DFT results

4H-SiC with an amorphous Al$_{0.5}$Ta$_{0.5}$O$_{1.45}$N$_{0.36}$ overlayer; r2SCAN (remark: a learned potential made the glass); insulator density 5.864 g/cm³; ε$_{∞}$ of the gate dielectric 3.934
4H-SiC with an amorphous Zr$_{0.7}$Ti$_{0.3}$O$_{1.71}$N$_{0.19}$ overlayer; r2SCAN (remark: a learned potential made the glass); insulator density 4.843 g/cm³; ε$_{∞}$ of the gate dielectric 4.978
4H-SiC with an amorphous Ta$_{0.6}$Y$_{0.4}$O$_{2.1}$ overlayer; r2SCAN (remark: a learned potential made the glass); insulator density 6.643 g/cm³; ε$_{∞}$ of the gate dielectric 3.876
amorphous Ti0.6Hf0.4O2 on monolayer WSe2; r2SCAN (remark: a learned potential made the glass; this method failed its lab check); insulator density 5.607 g/cm³; ε$_{∞}$ of the gate dielectric 4.509